Calculated properties

r²SCAN+DMFT at 600 K with a fixed double counting, paramagnetic gives CaCo2Zn3 (P6/mmm) (double counting: fixed, bands: r2scan, kelvin: 600) a paramagnet's gap by DMFT of 0.0 eV, a paramagnet's largest lasting local moment along one axis by DMFT of 0.40 μB and a largest instantaneous local moment along one axis by DMFT of 1.32 μB.